HSE gives one added water molecule (whole or as two hydroxyls) in amorphous In-Zn oxide (In:Zn = 1:1) (at a site beside a void where it rests at charge 0 as two hydroxyls, with O bonded to Zn at 1.99 Å, Zn at 2.10 Å, In at 2.30 Å, and O bonded to In at 2.15 Å, In at 2.23 Å) (remark: a learned potential made the glass; not checked against measurements, and a related check on crystals missed; one site in one model) an energy of two hydroxyls relative to the intact molecule of -0.46 eV.
BEEF-vdW on rescaled rev-vdW-DF2 geometries gives stepped Ru(10-15) with one Ru atom at a depth of 3.9 Å replaced by O (O moves off-site on relaxation) (remark: the same calculation in rev-vdW-DF2 missed its lab check on pure metals) a substitution energy ΔE_sub (O reservoir: H2O gas minus H2, Ru reservoir: solid Ru) of 3.71 eV.
r²SCAN on HSE06 geometries predicts that a F–F defect pair (F(O)–F(O)) in baddeleyite-type HfO2 (charge -1, spin 1/2, on the O site with 3 Hf at a mean 2.08 Å and the O site with 3 Hf at a mean 2.08 Å, about C1 symmetry, nucleus: O with 4 Hf at 2.13 to 2.19 Å, 2.18 Å from the atom with the most spin) (remark: in a test radical the isotropic part was over 25% off the all-electron value) has an isotropic hyperfine parameter a for ¹⁷O of -11.7 MHz and an axial component of the ¹⁷O hyperfine tensor, (A∥ − A_iso)/2 of -5.93 MHz.
ωB97M-V/C-PCM//B3LYP-D4 gives the aqueous cleavage of the B-O bond of B(OH)2-OSi(OH)3 (a cluster model of borosilicate glass) by water (helped by H2SO4) (3 further explicit waters, etchant at 1 mol/L, its parts already together, associative path) (remark: this method missed its lab check) a Gibbs free energy of activation ΔG‡ at 25 °C for the greatest climb from the reactants or any previously reached minimum of 64.8 kJ/mol and a log10 of the pseudo-first-order Eyring rate constant per bond in s⁻¹ at 25 °C and 1 mol/L preassociated etchant of 1.4.